Simulation summary

[r2SCAN meta-GGA] BiPd4 (space group R-3m), (0001)-oriented surface: γ_surf = 0.94 J/m2